[DFT (PBE)] In2Ga3P5 (space group R3m): harmonic average of the effective mass of holes over crystal directions = 0.164 m_e
[DFT (PBEsol)] NaLiNb2O6 (space group R3), -1.2% biaxial strain in the (0001) plane: harmonic average of the effective mass of holes over crystal directions = 2.381 m_e, E_strained − E_unstrained = 2.488 meV per atom, mean in-plane stress (negative in compression) = -2.600 GPa
[DFT (PBE)] NaBiO2 (space group R-3m): harmonic average of the effective mass of holes over crystal directions = 2.611 m_e
[DFT (PBEsol)] monoclinic Rb2MoO4, +1.5% uniaxial strain along [100]: harmonic average of the effective mass of holes over crystal directions = 3.684 m_e, E_strained − E_unstrained = 0.410 meV per atom, σ (uniaxial, tension positive) = 0.554 GPa
[PBEsol+D3(BJ)] KMgP (space group P4/nmm): harmonic average of the effective mass of holes over crystal directions = 0.714 m_e
[r2SCAN meta-GGA] BaSrZr2O6 (space group Amm2) (remark: doubtful): harmonic average of the effective mass of holes over crystal directions = 1.343 m_e
[DFT (PBEsol)] SnPtS4 (space group Imma): harmonic average of the effective mass of holes over crystal directions = 0.638 m_e
[mBJ] SnGeS4 (space group P-3m1), +3.38% shear strain between [11-20] and [0001]: harmonic average of the effective mass of holes over crystal directions = 1.039 m_e
[r2SCAN meta-GGA] Ba2ZrSnO6 (space group P4/mmm): harmonic average of the effective mass of holes over crystal directions = 1.292 m_e
[DFT-LDA] BaZrO3 (space group I4/mcm) (remark: doubtful): harmonic average of the effective mass of holes over crystal directions = 1.254 m_e
[DFT (PBEsol)] SiO2 (space group C2/c), -2.25% uniaxial strain along [100], other dimensions held (remark: doubtful): harmonic average of the effective mass of holes over crystal directions = 2.415 m_e
[DFT-LDA] Na2SnSe3 (space group P-1) (remark: doubtful): harmonic average of the effective mass of holes over crystal directions = 2.281 m_e